## β-Si3N4(0001) with 6.0 NH2 and 6.0 NH per nm², band of the antisymmetric Ru-C stretch of CH bonded to two C and Ru (mixed with the skeletal bend at CH bonded to two C and Ru; one mode per cell) at the reacting site after the step Ru(chd)(CO)3 → Ru(chd)(CO)2* + CO (chd = 1,3-cyclohexadiene), 1.5 nm² cell
r2SCAN+rVV10 results
remark: such values missed their lab check in r2SCAN+rVV10; the product may have lower forms
harmonic frequency: 328 1/cm
harmonic wavenumber after deuteration (H → D): 313 1/cm

## RuOF4* → RuOF3* + F* on Ru(0001) precovered with 23.6 B/nm², in-plane cell area 1.02 nm²
r2SCAN+rVV10//rev-vdW-DF2 results
remark: the same calculation in rev-vdW-DF2 missed its lab check on clean surfaces' barriers; it may split as it lands; the layer has a lower arrangement that the search missed; the search may have missed a lower arrangement of the layer
reaction barrier measured from the adsorbed reactant: 0.51 eV

## MgO [Fm-3m], V_Mg-Sc_Mg complex, charge 0, spin 1/2, about Cs symmetry, nucleus: O with 6 Mg at 2.08 to 2.15 Å, 2.94 Å from the atom with the most spin
DD-PBE0 on HSE06 geometries results
remark: HSE06, which gave the structure, may spread the hole too far
isotropic part of the ¹⁷O hyperfine tensor: -2.12 MHz
¹⁷O dipolar hyperfine coupling T (A∥ = a_iso + 2T): -3.73 MHz
C_Q(¹⁷O): -0.60 MHz
Voronoi spin population of the atom: 0.019 electrons

## Mn at the Σ11 (332)[1-10] symmetric tilt grain boundary in bcc Mo, most stable site, one solute atom per 0.93 nm²
r²SCAN results
shortest Mn-Mo distance from the solute: 2.50 Å
q_Bader of the Mn solute: -0.03 e
Hirshfeld magnetic moment on the Mn solute atom: 2.74 Bohr magnetons
Mn solute Voronoi volume: 15.1 Å³

## reaction 5 Mo((CH3)3CN)2(N(CH3)2)2(g) + 3 SiH3CH3(g) → Mo5Si3(s) + 10 CH3C(CH2)CH3(g) + 3 CH3NCH2(g) + 17 HCN(g) + 28 H2(g)
RPBE//rev-vdW-DF2 results
remark: this method missed its lab check, putting depositions too far uphill
reaction energy (electronic): 32.15 eV
Gibbs free energy of reaction at 200 °C and 1 bar partial pressure of each gas: -8.49 eV
Gibbs free energy of reaction at 300 °C and 1 bar partial pressure of each gas: -15.49 eV
Gibbs free energy of reaction at 400 °C and 1 bar partial pressure of each gas: -22.54 eV

## amorphous Ga-Zn oxide (Ga:Zn = 5:1), Ga atom (bonded to 4 O; 3.62 Å from the defect) at interstitial H (charge -1; as H on metal; nearest metals Ga at 1.6 Å, Ga at 2.7 Å, Ga at 3.2 Å, Ga at 3.2 Å and Zn at 3.4 Å)
r²SCAN results
remark: such values missed their lab check; a learned potential made the glass; usually not the lowest form at this charge; includes a lasting rearrangement of the glass
⁷¹Ga quadrupole coupling C_Q (eQV_zz/h): 19.0 MHz
EFG asymmetry parameter η: 0.41

## TiSi2 [Cmcm], C49 structure, axes a < c < b, in shear on (010) along [001], other stresses relaxed
r²SCAN results
strain perpendicular to the slip plane at a shear strain of 1.4%: 0.0 %
strain perpendicular to the slip plane at a shear strain of 3.5%: 0.1 %
strain perpendicular to the slip plane at a shear strain of 7%: 0.5 %
strain perpendicular to the slip plane at a shear strain of 10.5%: 1.1 %
strain perpendicular to the slip plane at a shear strain of 14%: 2.0 %
strain perpendicular to the slip plane at a shear strain of 17.5%: 2.9 %

## amorphous In-Ga-Zn oxide (In:Ga:Zn = 3:1:1), Zn atom (bonded to 4 O; 2.45 Å from the defect) at interstitial H (charge +1; as a hydroxyl; nearest metals Zn at 2.3 Å, Zn at 2.5 Å, In at 2.6 Å, In at 2.8 Å and In at 2.8 Å)
r²SCAN results
remark: such values missed their lab check; a learned potential made the glass; includes a lasting rearrangement of the glass
⁶⁷Zn NQCC (C_Q): 23.7 MHz
EFG asymmetry parameter η: 0.35

## shorted FeCAP made of (111)-oriented Pca21 ZrO2 and Ru(0001) electrodes, 6 cation planes thick, hcp Ru strained to fit the film, abrupt single-domain model, polarization counted from cubic fluorite, polarized from bottom to top, with one O vacancy just under cation plane 6 from the bottom (by its place in the cubic fluorite), on a site that is threefold in the bulk, one per 46 Å², neutral cell, planes counted from the interface that the polarization points away from
r2SCAN+rVV10 results
remark: not checked against measurements
change in band position relative to the Fermi level in cation plane 1 on introducing the defect: -0.07 eV
change in band position relative to the Fermi level in cation plane 2 on introducing the defect: -0.20 eV
change in band position relative to the Fermi level in cation plane 3 on introducing the defect: -0.33 eV
change in band position relative to the Fermi level in cation plane 4 on introducing the defect: -0.41 eV
change in band position relative to the Fermi level in cation plane 5 on introducing the defect: -0.50 eV
change in band position relative to the Fermi level in cation plane 6 on introducing the defect: 0.09 eV

## manganese substituted for nickel at the (101) twin boundary in MnP-structured NiSi, 1.98 solute atoms/nm²
LDA results
remark: a lower structure may exist; the solute's site lies off the boundary plane
local magnetic moment on the Mn solute: 2.56 Bohr magnetons

## amorphous In-Ga-Zn oxide (In:Ga:Zn = 5:1:6), O atom (of a hydroxyl; neighbours In at 2.06 Å (which has 6 O), In at 2.42 Å (5 O); H at 0.983 Å; 0.98 Å from the defect) at interstitial H (charge +1; as a hydroxyl; nearest metals Ga at 2.4 Å, In at 2.6 Å, Zn at 2.9 Å, In at 3.1 Å and In at 3.2 Å), 1 eV broadening, energy scale calibrated to ZnO's measured peak
LAK with a full core hole on r2SCAN geometries results
remark: such values missed their lab check; a learned potential made the glass
E_onset (O K-edge, σ = 0.25 Mb): 532.54 eV
spectral centroid E_c of the oxygen K-edge absorption in the range 528 to 548 eV: 539.12 eV
O K-edge XANES peak energy (peak 1 of 4): 533.7 eV
energy position of oxygen K-edge XANES peak 2 of 4: 536.5 eV
O K-edge photoabsorption peak location (no. 3 of 4): 538.2 eV
oxygen K-edge absorption peak energy (4th of 4 peaks): 544.2 eV

## Be/Sn co-substituted wurtzite AlN with cation-site fractions of 25% Be and 25% Sn, zero pressure, one Al24Be12Sn12N48 SQS
GGA-PBEsol results
remark: the same calculation in HSE06 missed its lab check
theoretical E_g (counting any defect levels): 1.57 eV

## the gas-phase dissociative electron attachment e⁻ + V(OMe)3 → V(OMe)2 + OCH3⁻
CCSD(T)//ωB97X-D3(BJ) results
remark: not checked against measurements
thermochemical onset at 0 K: 2.01 eV

## Ir(C2H4)2Cp adsorbed on Ir(111) precovered with 5.6 CO per nm², in-plane cell area 1.61 nm²
rev-vdW-DF2 results
net atoms-in-molecules (AIM) charge of the adsorbate: 0.45 e
adsorption-induced work function change: -1.15 eV
highest adsorbate normal-mode frequency (harmonic approximation): 3161 1/cm

## amorphous In-Zn mixed oxide with a molar In-to-Zn ratio of 2:1, O atom (neighbours In at 2.04 Å (which has 4 O), In at 2.11 Å (5 O), In at 2.30 Å (5 O), In at 2.35 Å (6 O); 2.62 Å from the defect) at an O vacancy holding one H (charge +1; as H on metal; the missing O was bonded to 3 In and 1 Zn; nearest metals In at 1.9 Å, In at 2.3 Å, In at 2.3 Å, Zn at 2.7 Å and In at 3.3 Å)
HSE06 ΔSCF on r2SCAN geometries results
remark: not checked against measurements; a learned potential made the glass; without the cell's charged background, about 0.2 eV higher per unit of positive charge
oxygen 1s core-level binding energy minus its mean value in the film without defects: 0.16 eV

## AlF3 bulk [R-3c], etch reaction AlF3(s) + iPrOH(g) → AlF2(OiPr)(g) + HF(g)
HSE06-D3(BJ)//r2SCAN+rVV10 results
remark: only r2SCAN+rVV10 has a lab check's verdict
overall reaction energy, normalized per atom removed: 3.57 eV

## alpha-GaN, N_i-Fe_Ga complex, overall spin moment 4 μB when the defect charge is +2, 3 μB when it is +1
r²SCAN results
remark: the spin is unsure; may be a broken-symmetry spin state; one charge would lose its carrier to a band; from an extrapolated curve; such barriers missed their lab check, and real ones can be far lower
classical electron capture barrier at charge +2 from the configuration coordinate diagram: 0.71 eV
ΔE_b for e⁻ capture (Marcus), initial charge state +2: 1.26 eV
ΔE_b for h⁺ capture (Marcus), initial charge state +1: 0.32 eV

## amorphous SiO2 with 4.1 OH per nm², band of the O-H stretch of hydrogen-bonded OH bonded to Si (the lower in wavenumber of 2 such; 2 modes per cell) at the reacting site after the step O-H* + Si(nPr)(OMe)3 → O-Si(OMe)3* + C3H8, 1.5 nm² cell
GGA-PBEsol results
remark: such values missed their lab check in r2SCAN+rVV10; one small patch, and a learned potential made the glass; the product may have lower forms
harmonic vibrational frequency (intensity-weighted average): 3090 1/cm

## a-La2Hf2O7, reaction La-O + NH3 → La-NH2 + H-O of one molecule with one La-O bond, at one 2.43 Å bond chosen for a low-lying TS, where the attacked La has 5 O neighbors and the leaving O has 1 Hf and 2 La, at 118° and 129° to the bond
PBE0-D3(BJ) on r2SCAN+rVV10 geometries results
remark: the same calculation in r2SCAN+rVV10 missed its lab check on reaction energies; a learned potential made the glass; other bonds change too; the search is unsure in glasses with a metal; the attacked bond doesn't fully break
net reaction energy E_rxn (reference: molecule in vacuum and empty glass matrix, negative values favorable): -0.08 eV

## Si0.5Ge0.5(100) surface with OH on the Si atom and H on the Ge atom of every dimer, on alternating sides of the dimer row, etch step (*Ge)(*GeH)(*Si)Si(OH) + HF(g) → (*Ge)(*Si)SiF(OH) + *GeH2 (HF breaking the Si-Ge dimer bond), central Si, starting bonds to O/Si/Ge/Ge = 1.66/2.36/2.40/2.46 Å, dissociation of the 2.46 Å bond, 1.22 nm² per cell
HSE06-D3(BJ)//r2SCAN+rVV10 results
remark: not checked against measurements; one random arrangement of the alloy
E_ads of the reactant (negative if bound): -0.67 eV

## reaction WH2Cp2* + H* → WHCp2* + H2* on W(110)
optB88-vdW//rev-vdW-DF2 results
remark: the same calculation in rev-vdW-DF2 missed its lab check; an adsorbate's ring lies on the surface, and has nearly left its metal; the barrier may be far too high, as the path may not begin at the reactant's lowest pose
E_a relative to separately adsorbed reactants: 1.88 eV

## Ge–Ge bond-breaking reaction of N(CH3)4⁺/OH⁻ with Ge(OH)3-GeH3, a cluster model for germanium, in water, extra explicit H2O: 3, etchant: 1 mol/L, preassociated, mechanism: associative
LC-ωPBE-D3(BJ)/SMD//B3LYP-D4 results
remark: this method missed its lab check
relative Gibbs energy of the post-reaction complex (25 °C, separated reactants as zero): -5.0 kJ/mol

## bare Ge(100), with buckled dimers (p(2×2)), Cl atom (bonded to Al, and to Ge of the surface) of intact adsorbed AlCl3, coverage 0.78 per nm²
r2SCAN ΔSCF on r2SCAN+rVV10 geometries results
remark: its lab check passed, but had no case like this
E_B(Cl 2p3/2) (adsorbate-free surface E_vac = 0, calibrated to one experimental line): 204.00 eV

## one adsorbed Mn atom on an Ag(110) substrate
transition-state theory on RPBE with r2SCAN+rVV10's prefactor results
remark: the same calculation in r2SCAN+rVV10 missed its lab check on barriers
Γ_hop per path in the second easiest direction at 25 °C: 0.015 s⁻¹
Γ_hop per path in the second easiest direction at 100 °C: 11 s⁻¹
Γ_hop per path in the second easiest direction at 250 °C: 21000 s⁻¹
Γ_hop per path in the second easiest direction at 400 °C: 1.4e+06 s⁻¹

## wurtzite AlN [P63mc], interstitial Na, charge +1
r2SCAN + T-matrix results
remark: not checked against measurements; the defect's scattering is probably a little low; a charged defect's resonance can depend on the cell's size
lowest resonance frequency in phonon scattering from the phase shifts, including broad resonances: 7.2 THz

## amorphous InGaZnO4 of low density (5.24 g/cm³), In atom (neighbours O at 2.08, 2.08, 2.17, 2.21, 2.22 and 2.48 Å; nearest metal Ga at 3.02 Å; 3.45 Å from the defect) at an O vacancy holding one H (charge 0; as H on metal; the missing O was bonded to 2 In and 1 Ga; nearest metals Ga at 2.0 Å, In at 2.3 Å, In at 2.9 Å, Ga at 3.0 Å and In at 3.5 Å)
r²SCAN results
remark: a learned potential made the glass; it may ionize in a larger cell; this form is never the stable one in HSE06
s-projected atomic spin population (PAW sphere): 0.007 electrons
on-site p spin magnetisation within the PAW radius: 0.002 electrons
l = 2 spin population in the atom's PAW augmentation sphere: 0.000 electrons

## polar orthorhombic HfO2 [Pca2_1], Si_Hf, total magnetic moment 0 μB for q = 0 and 1 μB for q = -1, metastable configuration at q = 0
r²SCAN results
remark: such barriers missed their lab check, and real ones can be far lower
hole capture barrier E_b (classical, CCD, initial charge state q = -1): 1.93 eV

## gaseous ZnHF, name: fluorohydridozinc
binary-encounter-Bethe (BEB) theory on G0W0 levels//ωB97X-D3(BJ) results
remark: not checked against measurements
electron energy at the ionization cross section maximum: 112 eV

## α-Al2O3 [R-3c], Co_Al, charge -2, spin 1, about C3 symmetry, nucleus: O with 4 Al at 1.81 to 2.08 Å, 4.23 Å from the atom with the most spin, mean of 3 alike
DD-PBE0 on HSE06 geometries results
isotropic part of the ¹⁷O hyperfine tensor: -0.81 MHz
¹⁷O dipolar hyperfine coupling T (A∥ = a_iso + 2T): -0.17 MHz
Voronoi spin population of the atom: 0.001 electrons

## CHN(CH)CH2CH2N* dissociation to CHN(CH)CH2CHN* + H* on the CoSi2(110) surface exposing both Co and Si
rev-vdW-DF2 results
remark: this method missed its lab check
reaction barrier measured from the adsorbed reactant: 1.42 eV

## Si-rich hydrogenated amorphous silicon nitride (a-SiN:H, 13 at.% H, Si52N56H16 supercell), reaction Si-H + HBr → Si-Br + H2 of one molecule with one Si-H bond, at one 1.5 Å bond picked for a low transition state and for a low product, with the attacked Si bonded to 1 H, 2 N and 1 Si, and the leaving H to 1 Si
r2SCAN on r2SCAN+rVV10 geometries results
remark: the same calculation in r2SCAN+rVV10 missed its lab check on reaction energies; the glass is a bond-switching model
net reaction energy (zero at infinitely separated molecule and glass, byproduct evolved as free gas, exothermic negative): -1.12 eV

## amorphous Ga-Zn mixed oxide with a molar Ga-to-Zn ratio of 1:5, Zn atom (with a share of the trapped electrons; neighbours O at 1.99, 2.05 and 2.10 Å; nearest metal Zn at 2.61 Å; 1.9 Å from the defect) at an O vacancy holding one H (charge -1; as H on metal; the missing O was bonded to 4 Zn; nearest metals Zn at 1.9 Å, Zn at 2.0 Å, Zn at 2.1 Å, Zn at 2.2 Å and Zn at 3.4 Å)
LAK on r2SCAN geometries results
remark: such values missed their lab check; a learned potential made the glass; it may ionize in a larger cell; metals trap two of the electrons, and in HSE06 such forms are almost never as stable as charge +1
⁶⁷Zn NQCC (C_Q): 11.7 MHz
EFG asymmetry parameter η: 0.85